Calculated properties

LaRhGe3 [I4mm]
functional: DFT-PBEsol
density of states within about 0.4 eV of the Fermi level: 0.320 states/eV per atom

Ti [Fm3̄m], Ta_Ti, 1 in every 27 substituted
functional: DFT (LDA)
density of states within about 0.4 eV of the Fermi level: 1.712 states/eV per atom

WGeSi [I4mm], neutral V_W, calculated in a cell of 27 atoms
functional: PW91
density of states within about 0.4 eV of the Fermi level: 0.196 states/eV per atom

tetragonal rutile VO₂, Bi_V, biaxial ε_∥ = +2.4% on (001), 25% Bi
functional: DFT-r2SCAN
density of states within about 0.4 eV of the Fermi level: 0.317 states/eV per atom
spin polarisation near the Fermi level: 81.29 %
net spin moment of the cell: 2.107 μB
largest spin moment on one atom: 0.973 μB

ordered Hf₀.₇₅Ti₀.₂₅C [Pmmm], Ta_Ti, 1 in every 4 substituted
functional: DFT-PBEsol
density of states within about 0.4 eV of the Fermi level: 0.162 states/eV per atom

Cr₄GaAlC₂ [P6̄m2], Cd_Al, 1 in every 4 substituted
functional: revPBE
density of states within about 0.4 eV of the Fermi level: 0.858 states/eV per atom

hexagonal ReB₂ [P6₃/mmc], neutral V_B, calculated in a cell of 54 atoms
functional: DFT-PBEsol
density of states within about 0.4 eV of the Fermi level: 0.269 states/eV per atom

LaNi₂B₂C [I4/mmm], neutral V_La, calculated in a cell of 30 atoms
functional: DFT-PBEsol
density of states within about 0.4 eV of the Fermi level: 0.318 states/eV per atom

TlIn3SbBi3 [Amm2], Zn substituting for In (4-fold site), 8.33% Zn
functional: DFT-PBE
density of states within about 0.4 eV of the Fermi level: 0.435 states/eV per atom

CoCuInSb [Pmn21], Hg substituting for In, 1 in 8
functional: DFT-PBE
density of states within about 0.4 eV of the Fermi level: 0.619 states/eV per atom

WMoTe4, As substituting for Te (site 4 of 4) in a sheet, 12.5% As
functional: WC
density of states within about 0.4 eV of the Fermi level: 0.346 states/eV per atom

IrPt₃Si₄ [Pm], Sb_Si (site 4 of 4), 1 in every 16 substituted
functional: DFT-r2SCAN
density of states within about 0.4 eV of the Fermi level: 0.230 states/eV per atom

Li₂FeCl₄ [Cmmm], neutral Fe_Li, calculated in a cell of 28 atoms
functional: DFT-PBEsol
density of states within about 0.4 eV of the Fermi level: 0.440 states/eV per atom
spin polarisation near the Fermi level: -99.99 %
net spin moment of the cell: 19 μB
largest spin moment on one atom: 3.325 μB

Ti₂CN [R3̄m], O_C, with 25% oxygen
functional: DFT-PBE
density of states within about 0.4 eV of the Fermi level: 0.339 states/eV per atom

ZrZnP [P31m], As substituting for P (next to 3 Zn and 6 Zr), 1 in 9
functional: DFT-PBE
density of states within about 0.4 eV of the Fermi level: 0.536 states/eV per atom

MgPd5P [P4/mmm], neutral Mg-on-Pd antisite (12-fold site), 28-atom cell
functional: DFT-r2SCAN
density of states within about 0.4 eV of the Fermi level: 0.233 states/eV per atom